Calculated properties

r2SCAN meta-GGA gives AlLiO2 (Fd-3m) a crystal density of 3.47 g/cm³, an energy relative to the most stable decomposition products of 8 meV/atom and a cohesive energy of 5.67 eV atom⁻¹. In experiments on AlLiO2 (phase not stated), the density is 2.554 g/cm³.
r2SCAN meta-GGA gives Cu6NaO8 (Fm-3m) a crystal density of 4.81 g/cm³, a cohesive energy of 3.90 eV atom⁻¹ and a density of states at the Fermi energy of 0.213 per eV per atom.
GGA-PBE predicts that NiTi2As2 (P6_3/mmc) has a crystal density of 6.50 g/cm³, an energy relative to the most stable decomposition products of 66 meV/atom, a cohesive energy of 5.02 eV atom⁻¹ and a density of states at the Fermi energy of 0.26 per eV per atom.
r2SCAN+U gives CrRbICl2 (P4_2/mcm) a crystal density of 3.58 g/cm³ and an energy relative to the most stable decomposition products of 76 meV/atom.
r2SCAN meta-GGA predicts that CoZnSe2 (R3m) has a crystal density of 5.32 g/cm³, an energy relative to the most stable decomposition products of 8 meV/atom and a cohesive energy of 3.38 eV atom⁻¹.
r2SCAN+rVV10 gives Mg2ZnP2 (P2/m) a crystal density of 3.22 g/cm³, an energy relative to the most stable decomposition products of 19 meV/atom and a cohesive energy of 3.11 eV atom⁻¹.
r2SCAN meta-GGA gives WThZnO6 (Cm) a crystal density of 7.80 g/cm³, an energy relative to the most stable decomposition products of 101 meV/atom and a cohesive energy of 6.33 eV atom⁻¹.
r2SCAN meta-GGA gives PaAcO4 (Fd-3m) a crystal density of 9.71 g/cm³, an energy relative to the most stable decomposition products of 33 meV/atom and a cohesive energy of 7.43 eV atom⁻¹.
r2SCAN meta-GGA gives NbEuLi4N4 (P2/m) a crystal density of 5.18 g/cm³ and a cohesive energy of 4.32 eV atom⁻¹.
r2SCAN+rVV10 predicts that AuKSe (Cmcm) has a crystal density of 6.11 g/cm³, an energy relative to the most stable decomposition products of -28 meV/atom and a cohesive energy of 3.28 eV atom⁻¹.
r2SCAN meta-GGA gives CrAlO4H2 (P-3m1) a crystal density of 3.75 g/cm³, an energy relative to the most stable decomposition products of 33 meV/atom and a cohesive energy of 5.07 eV atom⁻¹.
GGA-PBE predicts that SrP (P-62m) has a crystal density of 3.45 g/cm³, an energy relative to the most stable decomposition products of -27 meV/atom and a cohesive energy of 3.62 eV atom⁻¹.
r2SCAN meta-GGA gives PdK3Cs4P2 (Cmcm) a crystal density of 2.03 g/cm³, an energy relative to the most stable decomposition products of 58 meV/atom, a cohesive energy of 1.89 eV atom⁻¹ and a density of states at the Fermi energy of 0.62 per eV per atom.
r2SCAN meta-GGA predicts that Zn36Nd6Ba11Na (Imm2) has a crystal density of 5.90 g/cm³, an energy relative to the most stable decomposition products of 22 meV/atom and a density of states at the Fermi energy of 0.71 per eV per atom.
r2SCAN meta-GGA predicts that SnFe5S8 (R-3m) has a crystal density of 4.23 g/cm³, an energy relative to the most stable decomposition products of 6 meV/atom, a cohesive energy of 4.12 eV atom⁻¹ and a density of states at the Fermi energy of 0.57 per eV per atom.
r2SCAN meta-GGA gives NaPF6 (P6_3/m) a crystal density of 2.76 g/cm³, an energy relative to the most stable decomposition products of 8 meV/atom and a cohesive energy of 4.17 eV atom⁻¹. Experiment gives NaPF6 (cubic, Fm-3m) a density of 2.505 g/cm³.
r2SCAN meta-GGA predicts that Rh4Nd13Sb9Te4 (R3) (ISPIN = 1) has a crystal density of 7.17 g/cm³ and a density of states at the Fermi energy of 0.132 per eV per atom.
r2SCAN meta-GGA gives MnTh3Sb4N2 (P4/nmm) a crystal density of 8.58 g/cm³, an energy relative to the most stable decomposition products of 16 meV/atom, a cohesive energy of 5.29 eV atom⁻¹ and a density of states at the Fermi energy of 0.19 per eV per atom.
GGA-PBEsol gives RhCo (P4/nmm) a crystal density of 11.12 g/cm³ and a density of states at the Fermi energy of 1.28 per eV per atom.
GGA-PBE predicts that ZnBaSbH (P4/nmm) (ISPIN = 1) has a crystal density of 5.61 g/cm³, a cohesive energy of 2.55 eV atom⁻¹ and a density of states at the Fermi energy of 0.13 per eV per atom.
r2SCAN meta-GGA gives Na4GeO4 (P-1) a crystal density of 3.14 g/cm³, an energy relative to the most stable decomposition products of -123 meV/atom and a cohesive energy of 4.05 eV atom⁻¹.
r2SCAN meta-GGA gives Ru4CeB4 (P4_2/nmc) a crystal density of 9.25 g/cm³, an energy relative to the most stable decomposition products of 40 meV/atom, a cohesive energy of 6.51 eV atom⁻¹ and a density of states at the Fermi energy of 0.20 per eV per atom.
r2SCAN meta-GGA gives BeCs2F4 (Pnma) a crystal density of 4.35 g/cm³, an energy relative to the most stable decomposition products of -39 meV/atom and a cohesive energy of 4.53 eV atom⁻¹.
r2SCAN meta-GGA predicts that CdCuSi3As5 (P1) has a crystal density of 4.82 g/cm³, an energy relative to the most stable decomposition products of 19 meV/atom and a cohesive energy of 3.46 eV atom⁻¹.